DFT (r2SCAN) gives ZrNbSe3Te (space group Pm) ((001) in-plane biaxial strain of +3%, no out-of-plane cell relaxation) a density of states within about 0.4 eV of the Fermi level of 0.563 states/eV per atom.
hybrid DFT (HSE06) predicts that CMn2 (space group C2/m) (spins up-up-down-down) has a density of states within about 0.4 eV of the Fermi level of 0.253 states/eV per atom and a largest spin moment on one atom of 2.623 μB.
SOGGA gives Nb4MoSi3C8 (space group P3m1) ((0001) in-plane biaxial strain of +1.6%, no out-of-plane cell relaxation) (remark: doubtful: the average over energy may be far from the value at the Fermi level itself, and can even change the other way) a density of states within about 0.4 eV of the Fermi level of 0.470 states/eV per atom.
DFT (r2SCAN) predicts that YHf3N4 (space group P63/mmc) has a density of states within about 0.4 eV of the Fermi level of 0.277 states/eV per atom, a shear modulus (Hill average) of 163.5 GPa, a Young's modulus (Hill average) of 400.4 GPa, an elastic constant C11 of 456.5 GPa, an elastic constant C12 of 129.7 GPa and an elastic constant C13 of 139.8 GPa.
DFT (LDA) gives Hf2Zr3Se4Te6 (space group Cm) (-4.5% uniaxial strain along [100]) a density of states within about 0.4 eV of the Fermi level of 0.288 states/eV per atom.
vdW-DF2 predicts that Mn2Pd3Al (space group P4mm) (spins ferromagnetic) has a density of states within about 0.4 eV of the Fermi level of 0.521 states/eV per atom, a spin polarisation near the Fermi level of -20.67 % and a largest spin moment on one atom of 3.893 μB.
DFT (PBEsol) predicts that Ca3V2O6 (space group R-3c) has a density of states within about 0.4 eV of the Fermi level of 0.443 states/eV per atom, a spin polarisation near the Fermi level of 72.01 % and a largest spin moment on one atom of 1.459 μB.
r²SCAN+rVV10 gives dicobalt carbide (space group Pbcn) a density of states within about 0.4 eV of the Fermi level of 1.058 states/eV per atom.
DFT (r2SCAN) predicts that Sn9Si7 (space group P3m1) (-1.5% biaxial strain in the (0001) plane) has a density of states within about 0.4 eV of the Fermi level of 0.161 states/eV per atom, an energy relative to the unstrained cell of 5.042 meV/atom and a mean in-plane stress, positive in tension of -1.930 GPa.
OFR2 gives ZrMoSe2Te2 (space group P-3m1) a density of states within about 0.4 eV of the Fermi level of 0.558 states/eV per atom.
DFT (PBEsol) predicts that Pu3Sn (space group P4mm) (under biaxial strain of +0.5% in the (100) plane) has a density of states within about 0.4 eV of the Fermi level of 3.302 states/eV per atom, an energy relative to the unstrained cell of 0.377 meV/atom and a mean in-plane stress, positive in tension of 0.464 GPa.
DFT (r2SCAN) predicts that Hf3ZrSb2As2 (space group P-6m2) has a density of states within about 0.4 eV of the Fermi level of 0.272 states/eV per atom and an energy relative to the P3m1 order of 0.009 meV/atom.
GAM gives Mg2Mo4NiRh5 (space group I4/mmm) (under biaxial strain of +2% in the (001) plane) a density of states within about 0.4 eV of the Fermi level of 0.781 states/eV per atom.
hybrid DFT (HSE06) gives Pt2NiAgTi8 (space group P2/m) a density of states within about 0.4 eV of the Fermi level of 0.805 states/eV per atom.
hybrid DFT (HSE06) predicts that La12Sn3Al (space group P4/mmm) has a density of states within about 0.4 eV of the Fermi level of 0.997 states/eV per atom, a shear modulus (Hill average) of 24.56 GPa, a Young's modulus (Hill average) of 61.77 GPa, an elastic constant C11 of 66.29 GPa, an elastic constant C12 of 30.71 GPa and an elastic constant C13 of 30.26 GPa.
MVS gives ZrTiPd2Si2 (space group P-4m2) (P-4m2 ordering, 33% unlike pairs) a density of states within about 0.4 eV of the Fermi level of 0.684 states/eV per atom.
r²SCAN+rVV10 gives MnSnSe4 (space group P2/m) (90° spiral magnetic order) a density of states within about 0.4 eV of the Fermi level of 0.225 states/eV per atom and a largest spin moment on one atom of 3.289 μB.
DFT (r2SCAN) predicts that Ni6Al5Ga (space group Cmmm) has a density of states within about 0.4 eV of the Fermi level of 0.435 states/eV per atom.
hybrid DFT (HSE06) gives Co6SnTeSe (space group I4mm) (spin polarization neglected) a density of states within about 0.4 eV of the Fermi level of 0.433 states/eV per atom.
r²SCAN+SOC gives In7Ge5 (space group Pmm2) a density of states within about 0.4 eV of the Fermi level of 0.402 states/eV per atom.
DFT (PBEsol) gives LaTiNi (space group Pnma) a density of states within about 0.4 eV of the Fermi level of 1.119 states/eV per atom, a shear modulus (Hill average) of 14.52 GPa, a Young's modulus (Hill average) of 41.02 GPa, a Poisson's ratio (Hill average) of 0.413, a longitudinal speed of sound in a polycrystal of 3.762 km/s and a transverse speed of sound in a polycrystal of 1.450 km/s.
DFT (LDA) predicts that Mg8Pt4Pd2LiZn (space group P2/m) has a density of states within about 0.4 eV of the Fermi level of 0.323 states/eV per atom.
v2-sregTM gives SrCu2O3 (space group Pmmn) (+1.6% biaxial strain in the (010) plane) a density of states within about 0.4 eV of the Fermi level of 0.300 states/eV per atom.
DFT (LDA) predicts that Hf3Cu2AgS8 (space group R-3m) has a density of states within about 0.4 eV of the Fermi level of 0.308 states/eV per atom.